Computed values

formula; symmetry; system; method; remark; result
simple cubic Po(111) surface; -; thickness t = 11.4 Å; r2SCAN+SOC; doubtful: it includes the strain energy of another functional's geometry; γ_surf 0.34 J m⁻²
YNiGa; Pnma; neutral Ga vacancy, 24-atom cell; DFT (LDA); -; DOS within ~0.4 eV of E_F 0.728 states/eV per atom
Rh₄Pd; -; film, in (001) orientation,, approximately 14 Å thick, {110} in cubic notation, with cobalt replacing the outermost rhodium; HISS; -; magnetic moment per atom 1.32 μ_B/atom
Ta₃Ir; Pm3̄n, #223; -; OFR2; -; DOS within ~0.4 eV of E_F 0.538 states/eV per atom
ScTi₁₅In₄C₈P₄; P3m1, #156; -; hybrid DFT (HSE06); -; DOS within ~0.4 eV of E_F 0.370 states/eV per atom
Ge7Si6C3; R3m; -; OFR2; -; DOS within ~0.4 eV of E_F 0.132 states/eV per atom
InAl5P4Sb2; P3m1; Ga substituting for Al (site 1 of 5), 1 in 15; MS1; doubtful: it includes the strain energy of another functional's geometry; substitutional energy 0.72 eV
VSnO₄(110) surface; I4₁md, #109; thickness t = 6.9 Å; GAM; doubtful: it includes the strain energy of another functional's geometry; γ_surf 0.56 J m⁻²